Au diffusion along the coincidence interface of Cu(111) with N-terminated WC-type TaN(0001), matched at 4:3 surface cells, rotated by 30°, TaN strained by -0.6% and -0.6% | RPBE (remark: the same calculation in r2SCAN missed its lab check; an idealized interface) | relative energy of substitutional Au, referenced to the most stable Au state there: 0.00 eV | relative energy of the substitutional Au–vacancy pair on Cu sites, referenced to the most stable Au state there: 0.11 eV